First-principles data

Calculations on V(Sr)^0 (site 2 of 2) in TiTa2Sr3O9 (#164) (30 atoms/cell) with TM yield an electronic density of states near the Fermi level (within about 0.4 eV) of 0.211 states/eV per atom.